With ωB97X-D3(BJ), we obtain for the vapor-phase ligand metathesis of WO(CH3)Cl3 with Al(CH3)3 giving WO(CH3)2Cl2 and Al(CH3)2Cl a d(W–C) of the new bond in the first product of 2.15 angstrom, a Mayer bond order (MBO) of the newly formed W–C bond in the first product of 1.02, a Hirshfeld partial charge on the W atom of the first product of 0.70 e, an Al-Cl bond length in the second product (bond formed by the reaction) of 2.11 angstrom, an Al-Cl Mayer BO (bond formed, product 2) of 1.14 and a Hirshfeld partial charge q(Al) in the second product of 0.58 e.